formula  space group  theory  result
HfV$_3$C$_2$N$_2$  Pmmm  r2SCAN+SOC  volume 9.8 Å³ per atom
B$_2$NP  P-4m2  optB86b-vdW  softest optical mode frequency at q = 0 (negative if unstable) 409.6 cm⁻¹